Simulation summary

## InGaZnO$_{4}$ with an amorphous structure, O atom (bonded to 2 In, 1 Ga and 1 Zn; to 2 In and 1 Zn without the defect; 3.97 Å from the defect) at interstitial H (charge -1; as H on metal; nearest metals Zn at 1.6 Å, In at 2.0 Å, Zn at 2.5 Å, Zn at 2.5 Å and Ga at 3.0 Å)
r2SCAN results
remark: such values missed their lab check; a learned potential made the glass; usually not the lowest form at this charge; the sign means little, as η is near 1
quadrupole coupling C_Q of ¹⁷O: 1.88 MHz
field-gradient asymmetry η: 0.98